First-principles data

## amorphous SiO2 with 4.1 OH per nm², reaction O-H* + (O)2InMe* → (O)3In* + CH4 (later ligand exchange; following O-H* + InMe3 → O-InMe2* + CH4 and then O-H* + O-InMe2* → (O)2InMe* + CH4; the grafted In is bonded to two O of the surface), 1.45 nm² cell
r²SCAN+rVV10 results
remark: one patch of a glass that a learned potential made
QTAIM (Bader) charge of the reacting O atom at the transition state: -1.45 e
QTAIM (Bader) charge of the reacting H atom at the transition state: 0.45 e
QTAIM (Bader) charge of the reacting In atom at the transition state: 1.88 e
QTAIM (Bader) charge of the reacting C atom at the transition state: -0.50 e

## (31-43) twin boundary in A3 Ti
r2SCAN results
remark: r2SCAN puts another bulk phase lower; may depend on the cell's size; the boundary is a wide layer
site-to-nucleus distance of the largest interstitial site: 2.04 Å